DFT results

A Li-on-Zn substitution complexed with an O vacancy in InGaZnO4 (P2/m) (Ga and Zn ordered in rows, charge -1, on the O site with 1 Zn at 1.98 Å and 3 In at 2.15 to 2.17 Å, atom: Li with 4 O at 1.92 to 2.05 Å, part of the defect) was studied in PBEsol ΔSCF on r²SCAN geometries (remark: such values missed their lab check, which had only other elements), where its Li 1s binding energy minus that of lithium substituting for zinc in charge state -1 equals 0.27 eV. Within PBEsol ΔSCF on r²SCAN geometries, a Li-on-Zn substitution complexed with a S-on-O substitution in B4 ZnO (charge -1, atom: Li with 3 O at 1.93 to 1.94 Å and 1 S at 2.27 Å, part of the defect) (remark: such values missed their lab check, which had only other elements) is found to have a Li 1s binding energy minus that of lithium substituting for zinc in charge state -1 of -0.10 eV.